{"compound": "ScNi2Si2", "space_group": "I4/mmm", "system": "(101) surface, ending in Sc over Ni and, on the other side, ending in Ni over Si", "method": "DFT (r2SCAN)", "γ_avg [J m-2]": 2.02, "directionally averaged mean tensile surface stress f [N/m]": 0.4}
{"compound": "Sr4GaCN5 (001) surface", "space_group": "P2_1/c", "system": "outermost layer a half-occupied layer of Sr, subsurface a half-occupied layer of Sr, N, 2 N, Sr, SrGaCN, N, N, SrGaCN, Sr, 2 N, N and 2 Sr", "method": "DFT (r2SCAN)", "depth of empty surface states below the conduction band minimum [eV]": 0.78, "tensile surface stress τ averaged over in-plane directions [N/m]": -0.1}
{"compound": "GaCdSbSe", "space_group": "R3m", "system": "C_{Sb}", "method": "r2SCAN+rVV10 with HSE06 band edges", "(0/−1) charge transition level above the VBM [eV]": 0.03, "(0/−1) charge transition level below the CBM [eV]": 0.94}
{"compound": "Co", "space_group": "P6_3/mmc", "system": "diffusion of the Pt_{Co}-V_{Co} complex, hcp", "expt.": "Co (phase not stated): activation energy of diffusion = 66.7 kcal/mol, or 2.89 eV (polycrystal, for Pt, 1354 to 1481 K, tracer)", "method": "DFT (r2SCAN)", "remark": "In r2SCAN this host's supercell distorts by itself, as its close-packed layers shift by about 0.02 Å into pairs, which gains about 0.3 eV", "3D migration barrier [eV]": 0.92, "highest TS energy among impurity hops [eV]": 0.92, "activation energy for diffusion [eV]": 2.58}
{"compound": "Ba2BO3Br", "space_group": "P-3m1", "system": "V_{Br}", "method": "r2SCAN with HSE06 band edges", "ZPL energy for hole capture by the 0 charge state [eV]": 3.13, "Franck–Condon relaxation energy on hole trapping by the 0 charge state [eV]": 0.71, "mean phonon energy E_ph for capture of a hole by the 0 charge state [meV]": 35, "Huang–Rhys factor (lower bound) for hole capture in the 0 charge state": 20.0, "classical energy barrier for hole capture by multiphonon emission at charge 0 [eV]": 2.08, "vertical emission energy for radiative hole capture by the 0 state [eV]": 2.42}
{"compound": "anti-Ruddlesden–Popper Ca4As2O (101) surface", "space_group": "I4/mmm", "system": "outermost layer a half-occupied layer of CaO, subsurface Ca", "method": "DFT (r2SCAN)", "outward relaxation of surface Ca atoms relative to the slab center [Å]": 0.00, "outward relaxation of surface O atoms relative to the slab center [Å]": -0.12}
{"compound": "sillimanite (Al2SiO5)", "system": "O_{i}", "method": "r2SCAN with HSE06 band edges", "unpaired-electron count n_unp at a net charge of +2": 0.00, "unpaired-electron count n_unp at a net charge of +1": 1, "unpaired-electron count n_unp at a net charge of 0": 0.00, "unpaired-electron count n_unp at a net charge of -1": 1, "unpaired-electron count n_unp at a net charge of -2": 0.00}
{"compound": "Cu12Sb3AsS16 (011) surface", "space_group": "Amm2", "system": "outermost layer Cu6SbAs, subsurface 2 S", "method": "DFT (r2SCAN)", "electron work function [eV]": 4.23}
{"compound": "D019 Co3Mo (10-10) surface", "system": "outermost layer 2 Co, subsurface MoCo", "method": "DFT (r2SCAN)", "surface energy per unit area [J m-2]": 2.59}
{"compound": "K2Te3", "space_group": "Pnma", "system": "F_{Te}, 4c lattice site at (0.24, 0.25, 0.79) in reduced coordinates", "method": "r2SCAN+rVV10 with HSE06 band edges", "(0/−1) charge transition level above the VBM [eV]": 0.57, "(0/−1) charge transition level below the CBM [eV]": 0.69}
{"compound": "anatase TiO2", "space_group": "I41/amd", "system": "Sr on Ti's site", "method": "DD-RSH-CAM", "remark": "further charges may be stable", "(0/−1) charge transition level above the VBM [eV]": 2.07, "(0/−1) charge transition level below the CBM [eV]": 2.57, "(−1/−2) charge transition level above the VBM [eV]": 2.18, "(−1/−2) charge transition level below the CBM [eV]": 2.46}
{"compound": "Bi6TeO12", "space_group": "R-3", "system": "Pb_{Bi}", "method": "r2SCAN+rVV10 with HSE06 band edges", "remark": "further charges may be stable", "(+1/−1) charge transition level above the VBM [eV]": 1.11, "(+1/−1) charge transition level below the CBM [eV]": 2.42}